PET-OMat-S (machine-learned potential) gives Co3Hf3Ge2Si (#189) a bulk modulus of 169 GPa.